With DFT-r2SCAN, we obtain for the (01-18) surface of La4NiBi3S (space group R3m) a molecular H2 adsorption energy (DFT, r2SCAN) of -0.82 eV.
With PBEsol, for its lowest face, we obtain for C6 Ga3 Hf10 Pb1 Sn1 (space group P3m1) an E_surf of 0.51 J/m² and an electron work function of 4.83 eV.